Calculated properties

Task: estimate the r2SCAN with HSE06 band edges result for In on Ga's site in Ga7AlAs8 [F-43m] (an ordered alloy, on the 24g site with 4 As neighbours at a mean 2.46 Å).
Answer: only stable charge state 0.00 e